Simulation summary

| compound | symmetry | functional | result |
|---|---|---|---|
| RhCu7 | Fm-3m | r²SCAN | ρ 9.62 g/cc; decomposition energy ΔE_d (compound minus competing phases) 2 meV per atom; cohesive energy E_c 4.09 eV per atom; density of states at the Fermi energy 0.46 per eV per atom |
| WAl6Ge | Pm-3 | r²SCAN | calculated energy gap 0.00 eV |